{"compound": "BaSb₇O₉", "space_group": "P4/mmm", "method": "DFT (PBEsol)", "density of states within about 0.4 eV of the Fermi energy [states/eV per atom]": 0.155}
{"compound": "In₂Al₄P₃Sb₃", "space_group": "P3m1", "method": "DFT (PBEsol)", "V/N [Å³ per atom]": 26}
{"compound": "PdIrNi₂Ge₂", "space_group": "P6̄m2", "method": "r2SCAN meta-GGA", "density of states within about 0.2 eV of the Fermi energy [states/eV per atom]": 0.595}
{"compound": "Nb₂Os", "space_group": "P3̄m1", "method": "r2SCAN meta-GGA", "V/N [Å³ per atom]": 16}